Simulation summary

Compound & Case & Theory & Remark & Result \\
\hline
the reaction Ti(N(CH3)2)(NH2)* + H* → Ti(NH2)* + HN(CH3)2* on N/Ti-terminated TiN(100) & - & optB88-vdW//rev-vdW-DF2 & this method puts whole depositions too far uphill & ΔE_r (each adsorbed species calculated separately) 1.19 eV \\
loss of one I atom from adsorbed SiHI to the Mo(321) surface, leaving SiH* and I* & - & RPBE//rev-vdW-DF2 & not checked against measurements & ΔE_r (each adsorbed species calculated separately) -1.67 eV \\
methylated amorphous SiO2 (a model of SiOCH), with 2.8 Si-CH3 and 1.4 OH per nm² & reaction O-H* + Ge2H6 → O-GeH2(GeH3)* + H2, 1.45 nm² cell & HSE06-D3(BJ)//r²SCAN+rVV10 & not checked against measurements; one patch of a glass that a learned potential made; the slab may have a lower form & final-state energy with products adsorbed, relative to reactants at infinite separation -0.52 eV; reaction energy from the separated reactants to the separated products -0.45 eV; product desorption energy 0.08 eV \\
elementary step SiClCH2CHCH2* + * → SiCH2CHCH2* + Cl* on NiSi2(111) with Si termination & - & rev-vdW-DF2 & not checked against measurements & ΔE_r (each adsorbed species calculated separately) -0.04 eV \\